Calculated properties

Formula & Space group & Case & Theory & Remark & Result \\
\hline
In & I4/mmm & (101) surface, 13.8 Å film & PBE & - & nearest-neighbor distance averaged over all atoms 3.343 angstrom; separation of the film's two opposite outermost atomic planes 11.03 angstrom \\
trigonal Cs3Sb2Br9 & P-3m1 & Pb substituting for Sb, 1 in 4 & PBE+D3(BJ) & doubtful: the moment doesn't fit the electron count, so bands are partly filled on this k-mesh & net spin magnetization integrated over the cell 0.556 μ_B; maximum atom-resolved spin moment 0.049 μ_B \\
Pb3S2Se & C2/m, no. 12 & (100) facet, 6.4 Å film & PW91 & - & conduction band minimum below the vacuum level 4.38 eV \\
MgCdZn2O4 & Pm, no. 6 & fluorine-for-oxygen substitution (FO) (next to 1 Cd, 2 Mg and 1 Zn), 12.5% F & PBE & - & lattice parameter a 4.804 angstrom; b-axis length 3.362 angstrom; lattice parameter c 6.811 angstrom; mean dopant-site bond length (CN = 4) 2.244 angstrom; volume change per atom 3.299 % \\
delafossite LaCuO2 & R-3m, no. 166 & (11-20) facet, 9.6 Å film & r²SCAN & - & nearest-neighbor distance averaged over all atoms 1.931 angstrom; separation of the film's two opposite outermost atomic planes 7.420 angstrom; closest atom–atom distance 1.787 angstrom \\
InGaAl4P6 & C222, no. 21 & - & PBEsol & - & mean atomic volume 21.1 Å^3/atom \\
Ga2O3 (gallium(III) oxide) & - & slab model of the (100) surface, about 12 Å thick, with Al for the outermost Ga & RPBE & - & ionisation energy 6.73 eV \\
Ta2O5 (tantala) & Pbam, no. 55 & zirconium-for-tantalum substitution (ZrTa), 1 in 8 & PBEsol & - & substitutional energy 0.90 eV \\
ordered WS0.5Se1.5 & P3m1, no. 156 & neutral selenium-site vacancy (VSe) (site 1 of 3), 24-atom cell & GFN1-xTB (tight binding) & - & calculated maximum gap around the Fermi energy 0.280 eV; calculated E_LUMO − E_HOMO 0.280 eV \\
WMnAs & P4/nmm & (100) surface, 9.4 Å film & PBEsol & doubtful & electronic density of states near the Fermi level (within about 0.2 eV) 1.022 states/eV per atom \\
TiP-type zirconium monoarsenide & - & neutral arsenic-site vacancy (VAs) (site 1 of 2), 32-atom cell & PBE & - & mean radial shift ⟨Δr⟩ of the defect's first neighbours (negative if inward) -0.021 angstrom; maximum change in position of a host atom 0.091 angstrom \\
SnPtS4 & C2/m, no. 12 & two-dimensional structure, 3 layers & LDA & - & ionisation energy 6.17 eV \\